Simulation summary

* Pt2PdFe3 (space group P3m1): HSE12 density of states within about 0.2 eV of the Fermi level 0.341 states/eV per atom, spin polarisation near the Fermi level -26.21 %, largest spin moment on one atom 3.598 μB